Task: estimate the DFT-HSE06 result for Ir on Si's site in diamond cubic Si [Fd-3m] (charge 0, spin 1/2, about C3v symmetry, nucleus: Si with 4 Si at 2.35 to 2.36 Å, 7.62 Å from the atom with the most spin, mean of 3 alike) (remark: rough, as it's sensitive to the k-mesh; the isotropic part lacks core polarization).
Answer: A_iso(²⁹Si) -5.04 MHz and ²⁹Si dipolar hyperfine coupling T (A∥ = a_iso + 2T) -1.08 MHz

Task: estimate the r2SCAN on HSE06 geometries result for interstitial H next to interstitial O in alpha-quartz SiO2 [P3221] (charge 0, spin 1/2, about C1 symmetry, nucleus: Si with 4 O at 1.60 to 1.64 Å, 2.68 Å from the atom with the most spin) (remark: the isotropic part lacks core polarization).
Answer: A_iso(²⁹Si) 6.06 MHz and ²⁹Si dipolar hyperfine coupling T (A∥ = a_iso + 2T) -0.84 MHz

Q: What does DFT-HSE06 give for substitutional P on the N site (PN) in beta-Si₃N₄ [P6₃/m] (charge +1, spin 1/2, on the N site with 3 Si at a mean 1.73 Å, about C3h symmetry, nucleus: Si with 4 N at 1.72 to 1.73 Å, 4.38 Å from the atom with the most spin, mean of 6 alike) (remark: this charge is never the stable one; the isotropic part lacks core polarization)?
A: The A_iso(²⁹Si) is -0.60 MHz and the ²⁹Si dipolar hyperfine coupling T (A∥ = a_iso + 2T) is -0.23 MHz.

Task: estimate the r2SCAN on HSE06 geometries result for O on C's site next to O on C's site in 4H-SiC [P63mc] (4H polytype, charge -1, spin 1/2, on the hexagonal site of C and the hexagonal site of C, about C1 symmetry, nucleus: Si with 1 O at 1.86 Å and 3 C at 1.92 to 1.94 Å, with the most spin) (remark: the isotropic part lacks core polarization).
Answer: A_iso(²⁹Si) -270 MHz and ²⁹Si dipolar hyperfine coupling T (A∥ = a_iso + 2T) -24.6 MHz

Task: estimate the DD-PBE0 on HSE06 geometries result for H at an interstitial site (Hᵢ) in zinc-blende Si₀.₅Ge₀.₅ (an ordered alloy, charge 0, spin 1/2, about C3v symmetry, nucleus: Si with 4 Ge at 2.40 to 2.41 Å and 1 H at 2.54 Å, 5.92 Å from the atom with the most spin, mean of 3 alike) (remark: this charge is never the stable one; probably depends on the cell's size; sensitive to the k-mesh; the isotropic part lacks core polarization).
Answer: A_iso(²⁹Si) -0.52 MHz and ²⁹Si dipolar hyperfine coupling T (A∥ = a_iso + 2T) -2.29 MHz